First-principles data

| crystal | space group | case | method | remark | result |
|---|---|---|---|---|---|
| TiCu3 | Pm-3m | at the lattice parameters of TiPd3 | HSE06 hybrid DFT | doubtful | elastic constant C11 44.89 GPa; elastic constant C12 88.42 GPa; elastic constant C44 -50.12 GPa |
| ReRuFeAl | F-43m | at the lattice parameters of MnRuFeAl | MACE-MPA-0 (machine-learned potential) | - | elastic constant C11 306.1 GPa; elastic constant C12 312.6 GPa; elastic constant C44 127.4 GPa |
| VPb | P2_13 | - | DFT (PBEsol) | doubtful: the cell is unstable against strain in DFT | elastic constant C11 183.0 GPa; elastic constant C12 82.43 GPa; elastic constant C44 -1.12 GPa |
| Ag2FeCuBi2O8 | P-4 | - | DFT (PBEsol) | doubtful: the cell is unstable against strain in DFT | elastic constant C11 121.5 GPa; elastic constant C12 61.07 GPa; elastic constant C13 29.84 GPa; elastic constant C33 32.15 GPa; elastic constant C44 -98.42 GPa |
| Ba2La2O5 | P4/mmm | - | r2SCAN meta-GGA | doubtful: the cell is unstable against strain in DFT | elastic constant C11 113.8 GPa; elastic constant C12 116.8 GPa; elastic constant C13 57.14 GPa; elastic constant C33 79.36 GPa; elastic constant C44 17.49 GPa |
| LaInGeN2O2 | P3m1 | - | r2SCAN meta-GGA | doubtful: the cell is unstable against strain in DFT | elastic constant C11 114.0 GPa; elastic constant C12 110.2 GPa; elastic constant C13 84.00 GPa; elastic constant C33 222.5 GPa; elastic constant C44 -10.99 GPa |
| Co2Mo2Si3Ge | P4mm | - | PET-OMat-S (machine-learned potential) | - | elastic constant C11 187.9 GPa; elastic constant C12 205.4 GPa; elastic constant C13 148.9 GPa; elastic constant C33 239.4 GPa; elastic constant C44 53.12 GPa |
| WZnSi2 | I-4m2 | - | DFT (PBEsol) | doubtful: the cell is unstable against strain in DFT | elastic constant C11 148.0 GPa; elastic constant C12 291.9 GPa; elastic constant C13 108.6 GPa; elastic constant C33 262.5 GPa; elastic constant C44 1.96 GPa |